We ran PET-MAD-S 1.6 (machine-learned potential) on monoclinic La2SSe2 (#12) and found that its Hill-averaged shear modulus G_H is 21.64 GPa, its E_Hill is 54.01 GPa, its Voigt-Reuss-Hill Poisson ratio ν_VRH is 0.248, its longitudinal acoustic velocity (polycrystalline average) is 3.711 km s⁻¹, its transverse sound velocity v_t of the polycrystalline aggregate is 2.148 km s⁻¹ and its Debye characteristic temperature from elastic data is 221.0 K.